Computed values

ordered Mg0.5Zn0.5SnAs2 (I-4), Cu at an interstitial site (Cu_i)
functional: a hydrogen-like model (on r2SCAN+rVV10's band mass)
remark: a hydrogen-like estimate
donor ionization energy: 0.01 eV
depth of the defect's deepest level from the nearer band edge: 0.01 eV